crystal, space group, system, functional, remark, result
"amorphous mixed oxide of indium, gallium and zinc in the atomic proportions 10:1:1", -, "O atom (bonded to 3 In; 1.95 Å from the defect) at interstitial H (charge +1; as a hydroxyl; nearest metals In at 2.5 Å, In at 2.7 Å, Zn at 2.7 Å, In at 2.9 Å and In at 3.1 Å)", r2SCAN meta-GGA, such values missed their lab check; a learned potential made the glass, ¹⁷O quadrupolar coupling constant C_Q 3.09 MHz; asymmetry parameter η of the electric field gradient tensor 0.65
interstitial H in the subsurface of Co/Si-terminated CoSi(100), -, "1.3 hydrogen atoms per nm², in the most stable of the sites lying 2.15 to 4.3 Å under the surface", RPBE on rescaled rev-vdW-DF2 geometries, the same calculation in rev-vdW-DF2 missed its lab check on pure metals; the clean slab may be magnetic, hydrogen absorption energy E_abs referenced to gas-phase 1/2 H2 (negative values are exothermic) 0.89 eV
isolated Cu adatom on strained W(110) (in-plane εxx = εyy = −1.5%), -, -, r²SCAN+rVV10, not checked against measurements, Ea for hopping along the fast-diffusion direction 0.315 eV
the gas-phase reaction Al(CH2CHCH2)Cl2 → Al(CH2CHCH)Cl + HCl, -, -, optB88-vdW//PBE0-D3(BJ), the same calculation in ωB97M-V missed its lab check on main-group barriers; the saddle lies below the separated products, enthalpy barrier at 298 K for one step 211.0 kJ mol⁻¹
a-InGaZnO4 (cooling rate 3 K/ps), -, "O atom (bonded to 1 In, 1 Ga and 2 Zn; 3.85 Å from the defect) at interstitial H (charge -1; as H on metal; nearest metals Zn at 1.6 Å, Ga at 2.0 Å, Zn at 2.2 Å, Zn at 2.8 Å and Ga at 2.9 Å)", r2SCAN meta-GGA, such values missed their lab check; a learned potential made the glass; usually not the lowest form at this charge, ¹⁷O quadrupolar coupling constant C_Q -2.48 MHz; asymmetry parameter η of the electric field gradient tensor 0.51
zinc-blende Si0.5Ge0.5, -, "complex of a germanium vacancy defect and a silicon vacancy defect, alloy with ordered site occupancies, energetically preferred defect structure taken separately for each charge", r2SCAN meta-GGA, the spin is unsure; not checked against measurements, "lowest principal value of the elastic dipole tensor for q = -3, EF = E_VBM (positive = expansive) -25.2 eV; intermediate principal value of the force dipole tensor (elastic dipole, positive for dilation of the crystal) in the -3 charge state, EF at the valence band top -13.6 eV; highest principal component of the elastic dipole tensor, P_max (charge state -3, Fermi level at the valence band maximum, positive for expansion of the host) -12.8 eV"
reactant complex of the gas-phase oxidative addition Ir(Me-amd)(CO) + HCl → IrH(Me-amd)Cl(CO), -, "singlet; Me-amd: N,N'-dimethylacetamidinate", PBE0-D3(BJ)//ωB97X-D3(BJ), not checked against measurements, enthalpy relative to the separated reactants at 298 K -88.6 kJ mol⁻¹
bare TiN(100) slab, -, "inhibitor layer of ethanol (bound by EtOH → C2H5O* + ½ H2), in-plane cell area 1.78 nm²", optB88-vdW//r²SCAN+rVV10, r2SCAN+rVV10 missed its lab check on layers' densities and losses, reaction energy per added molecule from 4.5 to 5.6 per nm² -1.66 eV; reaction energy per added molecule from 5.6 to 6.2 per nm² -0.99 eV; reaction energy per added molecule from 6.2 to 6.7 per nm² -1.39 eV; reaction energy per added molecule from 6.7 to 7.3 per nm² -0.20 eV
ZrO2 (polar orthorhombic Pca2₁) doped with Sc on 6.25% of the cation sublattice and charge-balanced by vacancies on 1.56% of O sites, -, "Zr30Sc2O63 SQS supercell, one configuration, matched to the polar phase's (001) plane at +3% biaxial strain, own lowest-energy orientation", r2SCAN meta-GGA, not checked against measurements, relative energy with respect to the ferroelectric Pca2_1 film -22.8 meV per formula unit
pristine ruthenium (0001) substrate, -, "C atom (bonded to 3 H and Si; one of 3 alike) of intact adsorbed trimethyl(pyrrolidino)silane, adsorption density 0.99 nm⁻²", PBEsol ΔSCF on r²SCAN+rVV10 geometries, "its lab check passed, but had no case like this; the hole is probably overscreened in this small cell; a charge-transfer final state, so the main line may lie higher", C 1s core-level binding energy relative to EF (calibrated against one experimental peak) 284.99 eV
hydrogen-covered AlN(0001), -, "reaction H* → H(g) (desorption of a radical) at a surface Al atom, 75% H coverage of the top-layer atoms, lateral cell area 1.00 nm²", r²SCAN+rVV10, not checked against measurements, energy of desorption 3.72 eV
gaseous BClBr2, -, name: dibromochloroborane, r²SCAN-D4//ωB97X-D3(BJ), -, adiabatic ionisation potential (AIP) 10.21 eV
non-crystalline Si3N4 with 4.3 surface NH2 and 4.3 surface NH per square nanometer, -, "reaction N-H* + HfCl4 → N-HfCl3* + HCl at a full inhibitor layer of 1,2,4-triazole (bound by triazole + NH2* → C2H2N3* + NH3; 3.4 per nm²), less one molecule per cell,, in-plane cell area 1.16 nm²", HSE06-D3(BJ)//r²SCAN+rVV10, not checked against measurements; an unconfirmed saddle; its edge-sharing tetrahedra may be unusually reactive; one patch of a glass that a learned potential made; the slab has a lower form, "transition-state energy relative to the separated reactants 0.12 eV; barrier height measured from the adsorbed state 2.19 eV; ΔETS, inhibited minus uninhibited surface, each at its best site 1.62 eV"
rs-GaN with 41.7 cation% Sc, -, "stress-free, Ga28Sc20N48 SQS supercell, one configuration", r²SCAN+rVV10, -, volume per cation 20.43 Å^3
amorphous HfO2 layer between (001)-oriented TiN electrodes with an additional 5.2 oxygen atoms per square nanometre, -, O atom (bonded to 2 Hf at 1.96 to 1.97 Å with an angle of 132°; 0.8 Å from the defect's centre; 2.8 Å into the amorphous HfO2 from the electrode's outer plane) at an O vacancy (2.1 Å into the amorphous HfO2 from the electrode's outer plane) in a stack, PBEsol ΔSCF on r²SCAN geometries, "atoms' shifts narrowly missed their lab check; one small model of the interface; the stack has a lower, rebuilt form; includes a wider rearrangement of the stack; atoms move off their sites; the oxide's binding energies are probably too high", O 1s core-level binding energy referenced to EF and calibrated against one experimental peak 529.82 eV
two-atom system of uncharged Be and P in free space, -, "state: lowest found, energy reference: free atoms", scalar-relativistic PBE0, not checked against measurements, pair interaction energy at an interatomic distance of 0.7 Å 71.01 eV; pair interaction energy at an interatomic distance of 0.8 Å 46.95 eV; pair interaction energy at an interatomic distance of 0.9 Å 32.22 eV; pair interaction energy at an interatomic distance of 1 Å 22.20 eV; pair interaction energy at an interatomic distance of 1.1 Å 14.85 eV; pair interaction energy at an interatomic distance of 1.2 Å 9.464 eV
clean (0001)-oriented α-Al2O3 slab, -, "reaction Al* + SiF4(g) → [1 Si in Al's place, with 1 F adsorbed]* + AlF3(g) at a top Al atom (originally bonded to 3 O), 1.37 nm² slab cell", rev-vdW-DF2//r²SCAN+rVV10, not checked against measurements, energy of reaction for the conversion -0.90 eV
Rh (fcc) sigma-3 (112)[1-10] symmetric tilt grain boundary containing Al, -, one segregated atom for every 0.71 nm² of boundary, RPBE, only its sign in r2SCAN was checked against measurements, "effect of solute on work of separation, per solute atom, Rice-Wang (positive = cohesion-enhancing, negative = embrittling), ground-state solute site on either fracture surface -0.19 eV"
TiSi2, Fddd, "C54 structure, axes b < a < c, in tension along [101], other stresses relaxed", r2SCAN meta-GGA, -, length of the most stretched Si–Si bond at 12.5% tensile strain 2.710 Å; length of the most stretched Si–Si bond at 15% tensile strain 2.810 Å; length of the most stretched Si–Si bond at 15.7% tensile strain 2.837 Å; length of the most stretched Si–Si bond at 16.2% tensile strain 2.862 Å; length of the most stretched Si–Si bond at 16.9% tensile strain 2.894 Å; length of the most stretched Si–Si bond at 17.5% tensile strain 2.929 Å
diamond cubic elemental silicon, "Fd-3m, no. 227", "complex of a substitutional tellurium atom and the chlorine interstitial, charge +1, C1 but nearly Cs symmetry, local vibrational mode: the only one, mainly a stretch of Si-Cl", r2SCAN meta-GGA, may depend on the cell's size and k-points, "isotope shift of the harmonic wavenumber (³⁷Cl in place of ³⁵Cl at the defect's Cl) -3.9 cm-1; Δω_harm (²⁸Si→³⁰Si, one Si at 2.07 Å from defect Cl) -6.3 cm⁻¹"
TaN (tantalum mononitride), "P-62m, no. 189", "hydrogen trapped by the nitrogen vacancy, H with 5 Ta and 2 N neighbors, including N vacancy formation, chemical potentials from gaseous H2 for H and the pure element for N", PBEsol on rescaled r²SCAN geometries, not checked against measurements, solution energy E_sol excluding zero-point energy 3.64 eV; energy of dissolution (r2SCAN ZPVE included) 3.69 eV
gaseous C6H5Cl⁺, -, "doublet, cation of: chlorobenzene", ωB97X-D3(BJ), -, Hirshfeld charge on Cl 0.23 e; Hirshfeld partial atomic charge on the carbon without a bonded hydrogen neighbour 0.09 e; minimum Hirshfeld charge on a single CH group 0.12 e; maximum Hirshfeld partial charge among the CH groups 0.20 e; spin population (Hirshfeld) of the chlorine atom 0.21; spin population (Hirshfeld) on the C atom with no C–H bond 0.24
BN, F-43m, "interstitial B, charge 0, spin 1/2, about C2v symmetry, nucleus: B with 4 N at 1.43 to 1.60 Å, 1.43 Å from the atom with the most spin, mean of 2 alike", HSE06 hybrid DFT, in a test radical the isotropic part was over 25% off the all-electron value, isotropic ¹¹B hyperfine coupling constant -12.9 MHz; dipolar hyperfine coupling T of ¹¹B (A∥ = a_iso + 2T) 2.42 MHz
CaF2 (calcium difluoride), "Fm-3m, no. 225", nickel interstitial, G₀W₀@r²SCAN + r²SCAN relaxation energies, a lower state may be missing; less sure for a partly filled d or f shell; the host's gap may be too narrow; not converged with the cell's size; not checked against measurements, trap level Et − Ev (0/1+) 8.91 eV
2H-molybdenum(IV) selenide, -, chlorine at the selenium position, HSE06 hybrid DFT, not converged with the cell's size; this method missed its lab check on levels, "ZPL (h⁺ capture at q = 0) 0.92 eV; relaxation energy for hole capture in charge state 0 0.15 eV; average phonon energy for hole capture in charge state 0 28 meV; lower limit of the Huang-Rhys parameter for hole capture at q = 0 5.5; ΔEb (classical, nonradiative hole capture, q = 0) 0.97 eV; Eem (radiative h⁺ capture, initial charge 0) 0.77 eV"
aqueous complexation reaction [Ru(H2O)6]³⁺ + C2H3O2⁻ = [Ru(C2H3O2)(H2O)5]²⁺ + H2O, -, "ligand, in any protonation state: acetate", PBE0-D3(BJ)/SMD//B3LYP-D4 with no outer waters, the same calculation in ωB97M-V/SMD missed its lab check; the method's mean absolute error on like measurements is 8.8 log units, log K for binding at 25 °C 17.4
CO2 adsorbed on fluorinated β-Ga2O3(010) with 2.9 terminal and 8.7 bridging F per nm², -, "not dissociated, surface concentration 0.73E14 cm-2", rev-vdW-DF2//r²SCAN+rVV10, "not checked against measurements; the surface is metastable, as it has a lower form", "electronic adsorption energy ΔE_ads, exothermic negative -0.45 eV"
"vacant O site with NH introduced, near the interface of amorphous Al2O3 on amorphous InGaZnO4", -, 6.4 angstroms inside the InGaZnO4 (amorphous) from interface 1, TASK, one site in one model; the passivant doesn't stay bonded at the defect; includes a wider rearrangement of the stack; the same calculation in HSE06 missed its lab check, defect level (+4/0) above EV of a-InGaZnO4 1.07 eV
clean InAs (110), -, "reaction Al(CH3)3(g) → Al(CH3)2* + CH3* (dissociative adsorption; Al(CH3)2 goes to the As atom and CH3 to the In atom) at two bonded surface atoms (bare In and bare As), in-plane supercell area 1.57 nm²", HSE06-D3(BJ)//r²SCAN+rVV10, r2SCAN+rVV10 missed its lab check on barriers, ΔE‡ (from the adsorbed state) 0.53 eV; transition-state energy relative to the separated reactants -0.87 eV; activation energy for the back reaction 0.41 eV
TiF4 + AlCl2 → AlCl2F + TiF3 reaction with all species adsorbed on Al-terminated Al3Ti(110), -, -, rev-vdW-DF2, this method puts whole depositions too far uphill, reaction energy for separately adsorbed reactants and products 0.41 eV
"amorphous mixed oxide of indium, gallium and zinc in the atomic proportions 1:1:4", -, "In atom (bonded to 5 O; 2.52 Å from the defect) at interstitial H (charge -1; as a hydroxyl; nearest metals Zn at 2.5 Å, In at 2.5 Å, Zn at 2.6 Å, Zn at 2.6 Å and In at 2.7 Å)", r2SCAN meta-GGA, "not checked against measurements; a learned potential made the glass; it may ionize in a larger cell; metals trap two of the electrons, and in HSE06 such forms are almost never as stable as charge +1; includes a lasting rearrangement of the glass; without the cell's charged background, about 0.2 eV higher per unit of positive charge; with the core hole its sign may differ", "initial-state In 1s core-level binding energy shift relative to the In average in the defect-free film 0.00 eV; In 1s binding energy shift in the initial-state approximation, relative to the same atom without the defect 0.24 eV"
YNi4B, P6/mmm, r2SCAN structure, HSE06 + Boltzmann transport with a constant relaxation time, the same calculation in r2SCAN missed its lab check on Hall coefficients for a constant mean free path; a component's sign depends on the scattering that is assumed; so anisotropic that a polycrystal's value can lie far from the mean, "ordinary Hall coefficient for B ∥ a and ωcτ ≪ 1 at 295 K (RH < 0 for electrons) 2.87 ×10⁻¹⁰ m³/C; low-field ordinary Hall coeff. (295 K, B ∥ c, n-type negative) 3.85 ×10⁻¹⁰ m³/C; ordinary ⟨RH⟩ (295 K, B → 0, orientation average) 3.20 ×10⁻¹⁰ m³/C"